First-principles data

Compound, System, Functional, net Bader charge of the ruthenium atom in the ground state [e], Bader charge of Ru with the core hole (hole charge included) [e]
"Ru(0001), with a quarter layer of O in hcp hollows (2×2)", "surface Ru atom (bonded to O and 9 Ru, and to O of the adsorbate; 1.1 Å below the adsorbate-free surface's top heavy atom; one of 2 alike) beside intact adsorbed hexafluoroacetylacetone (enol), coverage 0.99 per nm²", r²SCAN on r²SCAN+rVV10 geometries, 0.39, 0.06